First-principles data

Compound	Space group	Case	Theory	Remark	Result
tungsten	Im-3m	-	PBEsol + non-self-consistent spin-orbit coupling on rescaled r²SCAN geometries	not checked against measurements	bulk ballistic conductance per unit area along [111] at room temperature 0.869 ×10¹⁵ S/m²
LuPd2Si2	I4/mmm	structure optimized with r2SCAN	DFT (r2SCAN)	-	ballistic-limit conductance per cross-sectional area, current crossing the (001) plane 0.840 ×10¹⁵ S/m²; ballistic-limit conductance per cross-sectional area, current crossing the (100) plane 0.583 ×10¹⁵ S/m²; ballistic-limit conductance per cross-sectional area, current crossing the (110) plane 0.557 ×10¹⁵ S/m²; ballistic-limit conductance per cross-sectional area, current crossing the (101) plane 0.638 ×10¹⁵ S/m²; ballistic-limit conductance per cross-sectional area, current crossing the (111) plane 0.581 ×10¹⁵ S/m²
rutile cell of 8 TiO2 formula units in which silicon replaces 1 of the titanium atoms	-	strained (101) film, lattice-matched in plane to RuO2, P-1 structure	DFT-PBEsol	not checked against measurements	ΔE_strain relative to the unstrained structure 4.8 meV per formula unit; average biaxial stress (+ tensile, − compressive) -1.9 GPa; in-plane epitaxial strain applied through basal lattice constant a (positive for tension) -1.86 %; in-plane strain ε∥ applied via c (> 0 for tension) 6.19 %
RuCp2–O3–H2 thermal Ru ALD process on Ru(10-15)	-	doses: 10 Pa for 2 s then 100 Pa for 10 s then 100 Pa for 10 s, with 5 s purges	a mean-field microkinetic model on rev-vdW-DF2 (worse than guessing on published processes)	this model missed its lab check; every site acts as a step edge in the model; the precursor already loosens a ligand as it lands; the model has no sink for the precursor's carbon, so any that stays limits growth; no sign that the precursor is stable; the precursor may go on decomposing, so the real window may end far lower; the film may be impure	high-temperature end of the ALD window for a scan from 50 to 400 °C 400 °C
gas-phase dissociative ionization e⁻ + BMe(NMe2)2 → BMe(NMe2) + NMe2⁺ + 2 e⁻	-	-	PBE0-D3(BJ)//ωB97X-D3(BJ)	not checked against measurements; a ground state's spin is unsure; the ion is taken intact, though it has a lower isomer	thermochemical threshold Eth(0 K) 13.13 eV
two-atom system of uncharged S and Br in free space	-	lowest-energy state found, with respect to the isolated atoms	scalar-relativistic MP2	not checked against measurements	interatomic potential at 0.9 Å 159.1 eV; interatomic potential at 1 Å 105.8 eV; interatomic potential at 1.1 Å 69.06 eV; interatomic potential at 1.2 Å 43.77 eV; interatomic potential at 1.3 Å 26.76 eV; interatomic potential at 1.4 Å 15.55 eV
silicon carbodiimide nitride	Aea2	Cl_i	DD-RSH-CAM	-	dNN(Cl–N) at q = +1 1.74 Å; dNN(Cl–N) at q = 0 2.40 Å; dNN(Cl–C) at q = -1 1.89 Å
near-interfacial V_Si center in a SiO2-on-Si(110) stack	-	Si side of interface 1, 1.0 Å in, 1×O + 3×Si bonding	HISS	one site in one model; includes a wider rearrangement of the stack; the same calculation in HSE06 missed its lab check	defect effective U parameter centered on charge state 0 0.90 eV; defect effective U parameter centered on charge state -1 0.64 eV
InEt3 adsorbed on hydroxylated wurtzite ZnO(0001), with 5.6 bridging OH per nm²	-	molecular adsorption, coverage 0.92 nm⁻²	ωB97M-V//r²SCAN+rVV10	not checked against measurements; the slab has an unscreened polarization field; at best metastable, as a reacted form is lower in r2SCAN+rVV10; a bond of the surface opens	Ead (negative values indicate attraction to the surface) -1.82 eV
InGaZnO4 (amorphous, low density, 5.24 g/cm³)	-	Zn atom (bonded to 4 O at 1.90 to 2.01 Å), pristine structure from quench run 3	HSE06 on r²SCAN geometries	such values missed their lab check; a learned potential made the glass	⁶⁷Zn NMR quadrupolar coupling parameter C_Q -15.7 MHz
aqueous reaction in which H2O2 combined with HCl oxidizes the silicon–silicon bond of Si(OH)3-SiH3 (a molecular model of silicon)	-	3 additional explicit water molecules, 1 M preassociated etchant, stepwise oxidation	r²SCAN-D4/SMD//B3LYP-D4	this method missed its lab check; the change with temperature is unreliable	per-bond log10 TST rate (rate in s⁻¹) for 1 M preassociated etchant at T = 80 °C 2.9
PbTe	Fm-3m	cleavage on the (110) plane, cut between atomic planes 2.31 Å apart, with Pb and Te outermost on both sides	r²SCAN+rVV10 on r²SCAN geometries	not checked against measurements	relaxed work of separation W_sep in the 1×1 surface cell (both surfaces combined) 1.016 J/m2; sum of the unrelaxed surface energies of the two cleavage faces (γ1 + γ2) 1.209 J/m2; critical stress σc for rigid cleavage, estimated at the r²SCAN peak-stress opening 6.21 GPa
a-HfSiO4	-	reaction Hf-O + HCl → Hf-Cl + H-O of one molecule with one Hf-O bond, at one 2.11 Å bond picked as typical, with the attacked Hf bonded to 6 O, and the leaving O to 1 Si and 2 Hf at angles of 92° and 135° to the bond, with the molecule beside it, before it reacts	r²SCAN+rVV10	a learned potential made the glass	Hf(attacked)–O(leaving) distance 2.11 Å; Hf(attacked)–Cl(molecule) distance 2.94 Å; distance d(Cl–H) between the molecule's Cl and the H being transferred 1.31 Å; leaving O–transferred H separation 2.55 Å
a-InGaZnO (In:Ga:Zn = 1:1:2)	-	O atom (of a hydroxyl; neighbours Zn at 2.03 Å (which has 4 O), Zn at 2.17 Å (3 O), In at 2.22 Å (6 O); H at 0.971 Å; 0.97 Å from the defect) at interstitial H (charge -1; as a hydroxyl; nearest metals Zn at 2.3 Å, Zn at 2.4 Å, In at 2.5 Å, Zn at 2.8 Å and Zn at 3.1 Å)	LAK on r²SCAN geometries	such values missed their lab check; a learned potential made the glass; metals trap two of the electrons, and in HSE06 such forms are almost never as stable as charge +1	¹⁷O C_Q -6.26 MHz; electric field gradient asymmetry parameter 0.41
4-monolayer-thick WSe2 film stacked AbA/BcB/AbA/BcB from bottom to top	-	stacking listed bottom to top, anions in uppercase	DFT (LDA)	not checked against measurements	energy of the valence band top measured from the vacuum level above -5.113 eV; E_CBM w.r.t. the vacuum above the top surface -4.089 eV
C11b WSi2 (103)[010] symmetric tilt grain boundary containing interstitial B	-	1.00 nm² per solute atom	RPBE	not checked against measurements	segregation energy of the most favorable segregation site, with respect to an interstitial site in bulk WSi2 (negative for binding) -1.88 eV
a-Si3N4 with 4.3 NH2/nm² and 4.3 NH/nm²	-	MoO2Br2 adsorbed on a full inhibitor layer of acetic acid (bound by AcOH + NH2* → C2H3O2* + NH3; 4.3 per nm²), less one molecule per cell,, supercell area 1.16 nm², p_gas = 10 Pa	transition-state theory on r²SCAN+rVV10	not checked against measurements; one patch of a glass that a learned potential made; the slab has a lower form; with estimated vibrations	log10 of the equilibrium fractional coverage by the intact molecule at 400 °C, ignoring reactions -3.7
Ge(GeH3)2(OH)–H + HF reaction in water (Ge–H cleavage, germanium cluster model)	-	explicit solvation by 3 extra waters, 1 molar etchant, direct channel, not via an adduct	PBE0-D3(BJ)/SMD//B3LYP-D4	this method missed its lab check; ωB97M-V's barriers for Ge and SiGe are far above those from measured etch rates	ΔG‡ at 25 °C (maximum rise in G from the reactants or any prior minimum) 117.2 kJ mol⁻¹; log10(k_Eyring/s⁻¹) per bond at 25 °C with 1 mol/L etchant -7.7
S at the Σ13 (431)[-111] symmetric tilt grain boundary in bcc Mo	-	0.99 solute atoms per nm²	DFT-PBEsol	the same calculation in r2SCAN missed its lab check	E_seg at the most stable site (reference: most stable site in bulk Mo, negative = bound) -1.81 eV
a-InGaZnO (In:Ga:Zn = 1:3:2)	-	nearest metal to an H on metal at an O vacancy holding one H (charge +1)	r²SCAN ΔSCF	not checked against measurements; a learned potential made the glass	Ga 2p binding energy shift scatter (1σ, 14 sites where the selected atom is Ga) 0.27 eV
rocksalt MgO with 4 Mg replaced by Be in a supercell of 16 formula units	-	one quasi-random cell, (001) film clamped to the lattice of NbN, space group P1, pseudocubic axes a ≤ b	r²SCAN+rVV10	not checked against measurements; the rock-salt cell is far from its ideal form	a-axis length 4.391 Å; cell parameter along the b axis 4.399 Å; cell parameter along the c axis 3.899 Å; formula-unit volume 18.82 Å3; max. cell-angle deviation from 90° 1.5 deg
zinc-blende gallium(III) arsenide	-	(Si_Ga–V_As) defect complex, M_tot = 1 μ_B at q = +1, M_tot = 0 μ_B at q = 0	r²SCAN + one-dimensional multiphonon theory with HSE06 coupling	one charge is never the lowest (negative U); near or past the s-wave limit, so it only shows fast capture; such values missed their lab check badly, and real capture can be far faster	σp(T = 300 K) for direct multiphonon capture of a hole at a defect of charge 0 3.7e-14 cm²
single Cu adatom on a single pseudomorphic layer of Ag on Pt(111)	-	-	r²SCAN+rVV10	not checked against measurements; the slab's magnetism may be an artefact; the added element's arrangement is assumed	hopping barrier along the easiest diffusion direction 0.080 eV
ordered Ge0.25Si0.75	P-4m2	Co_i, atomically ordered alloy	r²SCAN with HSE06 band edges	a lower state may be missing; this method missed its lab check on levels	ZPL energy for hole capture by the 0 charge state 0.77 eV; reorganization energy for hole capture by the q = 0 defect 0.07 eV; 300 K emission peak width (FWHM) for capture of a VBM hole by the 0 charge state 0.15 eV
gas-phase reaction Mg(acac)2(CO) → Mg(acac)2 + CO	-	acac: acetylacetonato	r²SCAN-D4//PBE0-D3(BJ)	not checked against measurements; a ligand is only loosely held	BDE at 298 K 8.4 kJ mol⁻¹
amorphous SiO2 with 4.1 OH per nm²	-	etch step (*O)3SiF + ClF3(g) → (*O)2SiF2 + *OClF2 (ClF3 breaking the Si-O back bond), at the Si that starts bonded to F at 1.59, O at 1.60, O at 1.61 and O at 1.63 Å, whose 1.63 Å bond breaks, 1.45 nm² cell	HSE06-D3(BJ)//r²SCAN+rVV10	not checked against measurements; one patch of a glass that a learned potential made; one site of one small amorphous model; the reference surface relaxed to a lower form; the surface is metastable, as it has a lower form	E_ads of the reactant (negative if bound) -0.57 eV; E_rxn (product minus isolated reactants) -1.20 eV
surface reaction CH3N(C)CH2CH2N(CH3)CH3_ads → CH3N(C)CH2CH2N(CH2)CH3_ads + H_ads on NiAl(110), Al/Ni termination	-	-	harmonic transition-state theory on rev-vdW-DF2	this method missed its lab check on barriers	log10 kf(200 °C) in s⁻¹ -0.8; log10 kf(300 °C) in s⁻¹ 1.5; log10 kf(400 °C) in s⁻¹ 3.2; log10 of the reverse rate constant in s⁻¹ at 300 °C, per site at unit coverages 5.1
w-Al0.83Sc0.17N:Lu with Lu at 16.7% of cation sites	-	zero pressure, one Al32Sc8Lu8N48 SQS	r²SCAN+rVV10	-	crystal density 4.819 g/cm³; effective polar phonon frequency (⊥ c) 594 cm^-1; effective polar phonon frequency parallel to c 492 cm^-1
amorphous Si4O5N2	-	reaction Si-N + NH3 → Si-NH2 + H-N of one molecule with one Si-N bond, at one 1.71 Å bond picked as typical, with the attacked Si bonded to 1 O and 3 N, and the leaving N to 3 Si at angles of 113° and 119° to the bond, in the product	r²SCAN+rVV10	a learned potential made the glass; the attacked bond doesn't fully break	Si(attacked)–N(leaving) distance 1.94 Å; Si(attacked)–N(molecule) distance 1.75 Å; distance d(N–H) between the molecule's N and the H being transferred 2.15 Å; leaving N–transferred H separation 1.03 Å
initially bare MgO(100) after substitution of 11.4 O per nm², each by 2 F	-	reaction O(surface) + F2(g) → 2 F(surface) + 1/2 O2(g), surface area of 1.41 nm² per cell	RPBE//r²SCAN+rVV10	not checked against measurements; a rebuilt layer, which a real surface needn't reach; the slab may be too thin	ΔEr averaged over coverage from 0 to this value -4.92 eV
monoclinic HfO2	P21/c	N on O's site, charge +2, spin 1/2, on the O site with 3 Hf at a mean 2.08 Å, about C1 symmetry, nucleus: Hf with 7 O at 2.03 to 2.26 Å, 3.09 Å from the atom with the most spin	hybrid DFT (HSE06)	the isotropic part lacks core polarization	Hf-177 isotropic HFCC 24.6 MHz; axial part (A∥ − A_iso)/2 of the ¹⁷⁷Hf hyperfine tensor 2.59 MHz
aluminium oxide	R-3c	corundum structure, uniaxial tension along [0001], all other stress components relaxed	DFT (r2SCAN)	-	lateral strain ε_lat normal to the plane containing the load axis and [2-1-10] at 1% longitudinal tensile strain -0.2 %; lateral strain ε_lat normal to the plane containing the load axis and [2-1-10] at 2.5% longitudinal tensile strain -0.4 %; lateral strain ε_lat normal to the plane containing the load axis and [2-1-10] at 5% longitudinal tensile strain -0.8 %; lateral strain ε_lat normal to the plane containing the load axis and [2-1-10] at 7.5% longitudinal tensile strain -1.1 %; lateral strain ε_lat normal to the plane containing the load axis and [2-1-10] at 10% longitudinal tensile strain -1.3 %; lateral strain ε_lat normal to the plane containing the load axis and [2-1-10] at 12.5% longitudinal tensile strain -1.6 %